Calculated properties

Q: What does r2SCAN, for the best-conducting or the mean polarisation give for D03 FeCo3 (remark: above a zero of ε1 at 6.75 eV that is too damped to count)?
A: The lowest plasmon excitation energy (polarization-averaged or polarized along the best-conducting direction) is 15.50 eV.

Q: What does r2SCAN with independent particles and HSE06's gap, at long wavelengths give for calcite lutetium borate (gap: HSE06, wavelength: 470, thickness: 500)?
A: The independent-particle refractive index in the long-wavelength limit is 1.777 and the long-wavelength birefringence in the independent-particle approximation is 0.054.

Q: What does r2SCAN+U give for Rb4CuSi2O7 in P-1?
A: The highest Γ-point phonon frequency without LO–TO splitting is 1013 cm^-1, the strength of the most intense infrared absorption line normalised to the summed strength of all lines is 23 %, the IR intensity of the strongest mode is 1420 km/mol per formula unit, the total IR intensity per unit volume is 24.13 km/mol per Å³ and the strongest IR peak wavenumber is 995 cm^-1.

Q: What does r2SCAN meta-GGA give for La3ScIn4 in P4/mmm?
A: The magnetization M is 0.0 μB per atom.